## a-InGaZnO4, O atom (neighbours Zn at 1.94 Å (which has 5 O), Zn at 2.00 Å (4 O), In at 2.06 Å (5 O), Zn at 2.20 Å (6 O); 3.27 Å from the defect) at an O vacancy holding one H (charge -1; as H on metal; the missing O was bonded to 3 In and 1 Ga; nearest metals In at 2.1 Å, In at 2.3 Å, Ga at 2.4 Å, In at 2.6 Å and Ga at 3.7 Å)
LAK on r2SCAN geometries results
remark: such values missed their lab check; a learned potential made the glass; metals trap two of the electrons, and in HSE06 such forms are almost never as stable as charge +1
C_Q (e²qQ/h) of ¹⁷O: -3.32 MHz
electric-field-gradient (EFG) asymmetry η: 0.63